{"compound": "Y3Cu", "space_group": "P4/mmm", "system": "(110) slab, 4.9 Å film", "method": "r²SCAN", "density of states within about 0.2 eV of the Fermi level [states/eV per atom]": 1.470}
{"compound": "Sr2Ir2CuSi3", "space_group": "Amm2", "method": "LDA", "density of states within about 0.2 eV of the Fermi level [states/eV per atom]": 0.469}
{"compound": "MgRh2", "system": "(10-10) thin film, about 13 Å thick", "method": "r²SCAN", "density of states within about 0.2 eV of the Fermi level [states/eV per atom]": 0.768}
{"compound": "Ti3Ta2Ru4Co", "space_group": "P4mm", "method": "HSE", "density of states within about 0.2 eV of the Fermi level [states/eV per atom]": 0.687}
{"compound": "MgGa2", "space_group": "P63/mmc", "system": "(0001) surface, 6.8 Å film", "method": "r2SCAN+SOC", "remark": "doubtful: the cells may differ in a second way, such as a distortion that only some of them made, so their differences needn't come from the stated change", "density of states within about 0.2 eV of the Fermi level [states/eV per atom]": 0.354}
{"compound": "TaV2Si6", "space_group": "C222", "system": "(001) slab, 12.8 Å film", "method": "r²SCAN", "density of states within about 0.2 eV of the Fermi level [states/eV per atom]": 0.521}
{"compound": "Ti2Pd2Ag", "space_group": "P4/mbm", "system": "(100) slab, 14.8 Å film", "method": "GGA-PBEsol", "density of states within about 0.2 eV of the Fermi level [states/eV per atom]": 1.139}
{"compound": "Ba2Sr6Au", "space_group": "Fm-3m", "system": "(111) slab, 7.0 Å film", "method": "r2SCAN+SOC", "remark": "doubtful", "density of states within about 0.2 eV of the Fermi level [states/eV per atom]": 1.072}
{"compound": "La2AgCu", "space_group": "Pmn21", "system": "(100) slab, 4.7 Å film", "method": "HISS+SOC", "density of states within about 0.2 eV of the Fermi level [states/eV per atom]": 0.857}
{"compound": "BaSr2Zn4", "space_group": "Immm", "system": "(100) surface, 11.0 Å film", "method": "GGA-PBEsol", "density of states within about 0.2 eV of the Fermi level [states/eV per atom]": 0.907}
{"compound": "MgHfZrZn", "space_group": "P4mm", "system": "(110) slab, 4.4 Å film", "method": "GGA-PBEsol", "density of states within about 0.2 eV of the Fermi level [states/eV per atom]": 1.137}
{"compound": "Cr4Ga", "space_group": "I4/m", "system": "(100) slab, 9.5 Å film", "method": "r²SCAN", "remark": "doubtful", "density of states within about 0.2 eV of the Fermi level [states/eV per atom]": 0.485, "spin polarisation near the Fermi level [%]": -23.42, "largest spin moment on one atom [μB]": 3.543}
{"compound": "TaRuRhGe", "space_group": "I-4m2", "system": "(100) slab, 4.0 Å film", "method": "GGA-PBEsol", "density of states within about 0.2 eV of the Fermi level [states/eV per atom]": 0.657}
{"compound": "MoNi4", "space_group": "I4/m", "system": "(100) surface, 8.5 Å film", "method": "GGA-PBEsol", "density of states within about 0.2 eV of the Fermi level [states/eV per atom]": 1.047}
{"compound": "MgGa", "space_group": "Cmcm", "system": "(110) surface, 11.0 Å film", "method": "TM", "remark": "doubtful", "density of states within about 0.2 eV of the Fermi level [states/eV per atom]": 0.277}
{"compound": "Co3Cu", "space_group": "P4/mmm", "method": "GGA-PBEsol", "density of states within about 0.2 eV of the Fermi level [states/eV per atom]": 1.081, "mean Fermi velocity [10⁵ m/s]": 2.882, "spin polarisation near the Fermi level [%]": -71.41, "shear modulus (Hill average) [GPa]": 92.83, "Young's modulus (Hill average) [GPa]": 243.4, "elastic constant C11 [GPa]": 360.5}
{"compound": "Y4NbN5", "space_group": "I4", "system": "(110) slab, 15.8 Å film", "method": "r²SCAN", "density of states within about 0.2 eV of the Fermi level [states/eV per atom]": 0.340}
{"compound": "Ta6Nb", "space_group": "C2/m", "system": "(100) slab, 5.1 Å film", "method": "r²SCAN", "density of states within about 0.2 eV of the Fermi level [states/eV per atom]": 1.109}
{"compound": "Pt2Pd2Sn", "system": "(100) film, about 9 Å thick ({100} on the underlying tetragonal axes), with Co for the outermost Pd", "method": "HSE", "density of states within about 0.2 eV of the Fermi level [states/eV per atom]": 0.421, "spin polarisation near the Fermi level [%]": -0.68, "largest spin moment on one atom [μB]": 2.546}
{"compound": "Ti3NbC2N2", "space_group": "R3m", "method": "vdW-DF3-opt1", "density of states within about 0.2 eV of the Fermi level [states/eV per atom]": 0.376}
{"compound": "Ba4MgIn", "space_group": "P4/mmm", "system": "(110) surface, 12.0 Å film", "method": "HSE", "remark": "doubtful", "density of states within about 0.2 eV of the Fermi level [states/eV per atom]": 0.954}
{"compound": "SrLa2", "space_group": "I4/mmm", "system": "(110) slab, 7.9 Å film", "method": "r²SCAN", "density of states within about 0.2 eV of the Fermi level [states/eV per atom]": 1.456}
{"compound": "VSn2", "space_group": "P6422", "system": "(11-20) slab, 11.3 Å film", "method": "HSE", "density of states within about 0.2 eV of the Fermi level [states/eV per atom]": 0.328, "spin polarisation near the Fermi level [%]": -52.76, "largest spin moment on one atom [μB]": 2.684}
{"compound": "Pt3Pd2", "space_group": "I4/mmm", "system": "(110) slab, 7.8 Å film", "method": "rev-vdW-DF2", "density of states within about 0.2 eV of the Fermi level [states/eV per atom]": 1.762}